Calculated properties

Task: estimate the HSE06 ΔSCF on r²SCAN geometries result for a defect pair of interstitial hydrogen and an indium-on-gallium substitution (H(i)–In(Ga)) in β-Ga2O3 (charge +1, on the Ga site with 6 O at 1.94 to 2.07 Å, atom: Ga with 4 O at 1.81 to 1.93 Å, 2.3 Å from the defect) (remark: such values missed their lab check, which had only other elements).
Answer: Ga 2p XPS chemical shift vs. the equivalent site in the defect-free crystal 0.81 eV and Ga 2p core-level binding energy shift relative to the average over Ga sites in the perfect crystal 0.86 eV